compound & symmetry & functional & result \\
\hline
C14 CrBe$_2$ & - & GGA-PBE & energy of formation -0.2 eV/atom \\
Zr2CAs & P63/mmc & r²SCAN & calculated band gap 0.0 eV \\